[GGA-PBEsol] Ba3FeTa2O9 (P-3m1): K0 = 156 GPa
[r²SCAN] NbMoCr₂N₂ (P4mm, tetragonal), -0.5% biaxial strain parallel to (001): density of states within about 0.2 eV of the Fermi energy = 0.379 states/eV per atom, strain energy per atom = 1.402 meV atom⁻¹, mean in-plane normal stress in the tension-positive convention = -3.935 GPa
[HSE] MgCN₂ (R3̄m, rhombohedral), -1% axial strain in the [0001] direction: volume = 10.9 A^3/atom
[HSE] LaSc₃As₄S₄ (Pm, monoclinic): mean distance d_avg of the 7 nearest atoms from the S site = 2.961 Å